Calculated properties

[GGA-PBE] Al5AuW2 (space group No. 123), neutral Al on the W site (next to 8 Al and 4 Au), 32-atom supercell: mean density of states in a window of roughly ±0.4 eV centred on EF = 0.398 states/eV per atom
[GGA-PBEsol] MnFeAl2Sn2 (space group P-4m2), (001) surface, 17.9 Å film: magnetic moment = 0.34 μ_B/atom
[AM05] zinc-blende GaN: calculated widest gap in the density of states around EF = 1.813 eV, calculated E_LUMO − E_HOMO = 1.813 eV [experiment: band gap 3.23 eV (β, 300 K, direct)]
[LDA] SSe3SnZr (space group No. 8): calculated energy gap = 0.24 eV